First-principles data

B4 zinc(II) oxide, Ru_Zn, charge 0, spin 2, about Cs symmetry, nucleus: Zn with 4 O at 1.96 to 1.97 Å, 3.15 Å from the atom with the most spin, mean of 2 alike by PBEsol on HSE06 geometries (remark: the isotropic part lacks core polarization) -> isotropic part of the zinc-67 hyperfine coupling -0.55 MHz, Zn-67 anisotropic HFCC A_dip (A∥ = A_iso + 2A_dip) -0.33 MHz
amorphous InGaZnO4 generated with a cooling rate of 3 K/ps, O atom (neighbours Ga at 1.87 Å (which has 4 O), Zn at 1.97 Å (4 O), Zn at 2.00 Å (4 O), In at 2.20 Å (6 O)), quenched sample no. 7, free of defects, convolved with a 1 eV broadening function, energies calibrated on the observed peak of ZnO by r²SCAN with a full core hole (remark: not checked against measurements; a learned potential made the glass) -> O K-edge XAS peak cross-section (1st of 3 peaks) 1.10 Mb, oxygen K-edge photoabsorption cross section at peak 2 of 3 1.08 Mb, oxygen K-edge X-ray absorption cross section at peak 3 of 3 0.32 Mb
HBr on the SrO-terminated, hydroxylated tetragonal SrTiO3(001) surface (3.3 nm⁻² OH bridging two Sr atoms, 3.3 nm⁻² lattice OH), molecular adsorbate, areal density 0.83 nm⁻² by r²SCAN+rVV10 (remark: the real surface's reconstruction is left out; the surface is metastable, as it has a lower form; at best metastable, as a reacted form is lower in r2SCAN+rVV10) -> Bader charge on the adsorbate (net, positive for electron loss) -0.02 e, vacuum level shift ΔE_vac due to adsorption -0.15 eV
amorphous In-Ga-O with In:Ga = 2:1, O atom (bonded to 1 In and 2 Ga; 3.23 Å from the defect) at interstitial H (charge -1; as a hydroxyl; nearest metals In at 2.6 Å, In at 2.6 Å, In at 2.6 Å, Ga at 2.8 Å and In at 2.9 Å) by r²SCAN (remark: not checked against measurements; a learned potential made the glass; it may ionize in a larger cell; metals trap two of the electrons, and in HSE06 such forms are almost never as stable as charge +1; without the cell's charged background, about 0.2 eV higher per unit of positive charge; with the core hole its sign may differ) -> O 1s XPS binding energy shift (initial-state approximation) referenced to the mean of all O sites in the defect-free film -0.33 eV, ΔEB(O 1s, initial state) with respect to the same site in the defect-free cell -0.26 eV
second transition state in the aqueous cleavage of the Si-O bond of Si(OH)3-OSi(NH2)3 (a cluster model of silicon oxynitride) by H3PO4, 3 further explicit waters, etchant at 1 mol/L, associative path; at this point: Si-O breaks and 2 H transfers by B3LYP-D4/C-PCM -> distance between the central Si and the leaving O 1.953 Å, magnitude of the imaginary vibrational frequency 502 cm⁻¹
Pt(111)-(2×2)-O (θ = 1/4, fcc sites), C atom (in C9H15Pt; bonded to 3 C and Pt) of the adsorbed product of the step Pt(MeCp)Me3 → C9H15Pt* + H* (Pt(MeCp)Me3 dissociates at a C-H bond of the ring's methyl), at a coverage of 0.94/nm² by PBEsol ΔSCF on r²SCAN+rVV10 geometries (remark: not checked against measurements; the program warned about the relaxation's electronic state; the product may have lower forms) -> core-level C 1s binding-energy shift (relative to C bonded to 3 C and Pt in gaseous Pt(MeCp)Me3, after adding the adsorbate-free surface's work function) -0.27 eV
diffusion of the pair of substitutional S and a vacancy on Al sites in bulk CsCl-type RhAl by PBEsol (remark: not checked against measurements) -> migration barrier Em 2.12 eV
amorphous In-Ga-O with In:Ga = 3:1, O atom (neighbours In at 2.13 Å (which has 6 O), In at 2.14 Å (5 O), In at 2.19 Å (6 O), In at 2.20 Å (7 O)), quenched sample no. 7, free of defects, convolved with a 1 eV broadening function, energies calibrated on the observed peak of ZnO by r²SCAN with a full core hole (remark: such values missed their lab check; a learned potential made the glass) -> O K-edge onset energy (σ = 0.25 Mb) 531.84 eV, E_centroid (O K-edge XAS, 528–548 eV) 538.45 eV, O K-edge XAS peak position (1st of 3 peaks) 533.6 eV, energy of the 2nd of 3 maxima in the oxygen K-edge X-ray absorption spectrum 538.2 eV, O K-edge photoabsorption peak location (no. 3 of 3) 542.0 eV
amorphous In-Ga-Zn-O (In:Ga:Zn = 2:1:3), O atom (of a hydroxyl; neighbours Zn at 2.01 Å (which has 4 O), Zn at 2.02 Å (4 O), Zn at 2.04 Å (4 O); H at 0.979 Å; 0.98 Å from the defect) at interstitial H (charge +1; as a hydroxyl; nearest metals Zn at 2.5 Å, Zn at 2.5 Å, In at 2.7 Å, Zn at 2.7 Å and In at 3.0 Å) by r²SCAN with half a core hole (remark: such values missed their lab check; a learned potential made the glass) -> O K-edge NEXAFS onset shift referenced to the same atom without the defect 2.87 eV, defect-induced shift of the same atom's O K-edge absorption centroid 1.60 eV
reaction Mo(PhEt)2* → Mo(PhEt)* + PhEt* on Mo(110) precovered with 1.1 PhEt per nm², 1.75 nm² cell, PhEt: ethylbenzene by optB88-vdW//rev-vdW-DF2 (remark: the same calculation in rev-vdW-DF2 missed its lab check on clean surfaces' barriers; only an estimate, as no saddle converged) -> barrier height from the adsorbed reactant to the transition state 1.08 eV
amorphous In-Zn-O with In:Zn = 1:2, In atom (bonded to 5 O; 3.37 Å from the defect) at interstitial H (charge +1; as a hydroxyl; nearest metals Zn at 2.3 Å, Zn at 2.4 Å, Zn at 2.6 Å, Zn at 2.6 Å and Zn at 2.6 Å) by r²SCAN (remark: such values missed their lab check, which had only other elements; a learned potential made the glass; the sign means little, as η is near 1) -> QCC C_Q for In-115 -287 MHz, asymmetry ηQ of the quadrupole coupling tensor 0.91
Sn(NMe2)4 adsorbed on bare Ti(0001), coverage 0.84 per nm², reacted: split into SnC2H6N (on Ti), C2H5N (on Ti), 3 × H (on Ti), C2H6N (on Ti) and C2H4N (on Ti), 3 Sn-N and 3 C-H bonds opened by r²SCAN+rVV10 (remark: this method missed its lab check; may include a change of the slab's magnetic state; the slab's magnetism is unchecked; the slab's magnetism is probably much exaggerated) -> energy change on reactive adsorption of the gas-phase molecule (negative if exothermic) -11.45 eV
the reaction Rh(acac)(cod)* → Rh(acac)* + cod* on Rh(111) precovered with 5.7 CO per nm², 1.57 nm² cell, acac: acetylacetonate, cod: 1,5-cyclooctadiene by optB88-vdW//rev-vdW-DF2 (remark: the same calculation in rev-vdW-DF2 missed its lab check on clean surfaces' barriers; only an estimate, as no saddle converged) -> barrier height from the adsorbed reactant to the transition state 2.48 eV, transition-state energy relative to the gas-phase reactant -0.66 eV
the reaction 2 NiCp2(g) + 13/4 [AlH(CH3)2]2(g) → Ni2Al3(s) + 7/2 Al(CH3)3(g) + 4 CpH(g) + 5/2 CH4(g) by ωB97M(2) with measured sublimation enthalpies and rev-vdW-DF2's formation energy of the solid (remark: the same calculation in ωB97M-V missed its lab check) -> reaction enthalpy at 298 K -2.10 eV
aqueous SiH2F-SiH3 + H2O reaction assisted by NH3 (Si–Si cleavage in a cluster model of silicon), 3 extra explicit H2O, [etchant] = 1 M, associative pathway by LC-ωPBE-D3(BJ)/SMD//B3LYP-D4 (remark: this method missed its lab check) -> Gibbs free energy of activation ΔG‡ at 25 °C for the greatest climb from the reactants or any previously reached minimum 52.7 kJ/mol, log10 of the pseudo-first-order Eyring rate constant per bond in s⁻¹ at 25 °C and 1 mol/L etchant 3.6
monoclinic zirconium dioxide in P2_1/c, monoclinic, C_O–Cl_O center, ground-state configuration in each charge state by DD-r²SCAN (remark: its two charges lie on unlike sites or axes; not checked against measurements) -> (3+/-) charge transition level above the VBM 3.26 eV, rate of change with pressure of ET − EV for the (+3/-1) level 29 meV/GPa, linear pressure coefficient of E_CBM − ε(+3/-1) -27 meV/GPa
CH2CH(CH2)NC(CH2)NC(CH2)CH2 adsorbed on Ni/Si-terminated NiSi(010) (axes b < a < c) by rev-vdW-DF2 -> Bader charge on the adsorbate (net) -2.79 e, ΔΦ_ads at an area of 1.73 nm² per adsorbate -0.61 eV, maximum harmonic vibrational wavenumber of the adsorbate 3158 cm⁻¹
bare (110) face of InP, reaction AsH3(g) → AsH2* + H* (dissociative adsorption; AsH2 goes to the In atom and H to the P atom) at two top atoms that face each other across a trough (bare In and bare P), cell area 1.47 nm² by HSE06-D3(BJ)//r²SCAN+rVV10 (remark: its k-points omit Γ, so the gap may be too wide) -> calculated initial band gap Eg of the thin slab with its surface states 2.37 eV, pre-reaction HOMO level of the slab relative to E_vac -5.83 eV, slab LUMO energy relative to vacuum before the reaction step -3.46 eV, calculated thin-slab band gap including surface states at the transition state 2.32 eV, calculated energy gap of the thin slab including surface states with the products bound to the surface 2.28 eV
gaseous IrH(EtCp)(OH)(CO) by ωB97X-D3(BJ) -> μ_tot 3.65 D
atomic Al adsorbed on Al-terminated Al3Ta(110) precovered with 17.2 Al per nm², supercell area of 1.4 nm² by rev-vdW-DF2 -> shortest Al_ads–Al_surf distance 2.75 Å
reaction SiH2I2* → SiH2I* + I* on Si-terminated NbSi2(10-12) precovered with 7.8 CH3O per nm², supercell area of 1.53 nm² by rev-vdW-DF2 (remark: the saddle has no imaginary mode on a rigid slab; the surface itself rearranges; the layer rearranges into a higher form than its reference, and a lower one may exist) -> transition-state I–Si bond length for the bond being broken 2.70 Å, net atomic Bader charges summed over the adsorbate in the transition state -0.68 e, ZPE correction to the forward barrier 0.00 eV
amorphous In-Ga-Zn-O (In:Ga:Zn = 3:2:1), In atom (with a share of the trapped electrons; neighbours O at 2.18, 2.18, 2.18 and 2.31 Å; nearest metal In at 2.84 Å; 3.67 Å from the defect) at an O vacancy holding one H (charge -1; as H on metal; the missing O was bonded to 1 In, 1 Ga and 1 Zn; nearest metals Zn at 1.9 Å, Ga at 1.9 Å, In at 2.2 Å, Ga at 3.2 Å and In at 3.7 Å) by r²SCAN (remark: such values missed their lab check, which had only other elements; a learned potential made the glass; metals trap two of the electrons, and in HSE06 such forms are almost never as stable as charge +1) -> QCC C_Q for In-115 -252 MHz, asymmetry ηQ of the quadrupole coupling tensor 0.32
Ag2Ca in Imma, orthorhombic, (001) surface orientation, [100] transport direction, no grain boundaries, purely diffuse surface scattering by r²SCAN + a Boltzmann size-effect model (remark: not checked against measurements; its bulk resistivity comes from a calculation that missed its lab check) -> square-wire resistivity at 295 K and 5 nm linewidth 23.6 μΩ-cm, square-wire resistivity at 295 K and 10 nm linewidth 14.8 μΩ-cm, square-wire resistivity at 295 K and 20 nm linewidth 10.2 μΩ-cm
H at an O vacancy near the interface of SiO2 with the polar faces of 4H-SiC, 5.0 Å into the amorphous SiO2 from interface 1, the Si face (0001) of 4H-SiC against SiO2 by HISS (remark: one site in one model; not checked against measurements) -> E_bind of H (isolated-atom reference, positive = stable against loss of the atom), same charge +1 with and without the atom 4.30 eV, E_bind of H (isolated-atom reference, positive = stable against loss of the atom), same charge 0 with and without the atom 2.09 eV, hydrogen binding energy referenced to the isolated atom (εF = E_VBM of 4H-SiC, positive if favorable) 3.26 eV, energy released on binding a free H atom with the Fermi level in the middle of the 4H-SiC band gap 2.20 eV, H removal energy referenced to the free atom at EF = Ev + Eg of 4H-SiC (positive if bound) 2.09 eV